Computed values

Task: estimate the r²SCAN+rVV10 result for a shorted capacitor of polar (Pca21) HfO2 (111) between Al(111) electrodes (6 cation planes thick, fcc Al strained to fit the film, abrupt single-domain model, polarization counted from cubic fluorite) (remark: the same calculation in HSE06 missed its lab check).
Answer: electron SBH at the interface on the tail side of the polarization vector 1.29 eV, electron SBH at the interface on the head side of the polarization vector 1.46 eV, Schottky barrier for holes Φ_Bp (P away from the contact) 3.67 eV and p-type SBH (polarization into the interface) 3.50 eV

Q: What does r²SCAN+rVV10 give for a wurtzite GaN(0001) capacitor with Ti(0001) electrodes under short-circuit boundary conditions (8 cation planes thick, hcp Ti strained to fit the film, single domain) (remark: the same calculation in HSE06 missed its lab check; an electrode reconstructed; an interface reacted; carriers spilled into the film in r2SCAN+rVV10, so barriers and fields reflect a pinned band edge, not the interface; in GaN, electron barriers came out too high and hole barriers too low)?
A: The electron SBH at the interface on the tail side of the polarization vector is -0.02 eV, the electron SBH at the interface on the head side of the polarization vector is 1.29 eV, the Schottky barrier for holes Φ_Bp (P away from the contact) is 2.31 eV and the p-type SBH (polarization into the interface) is 1.00 eV.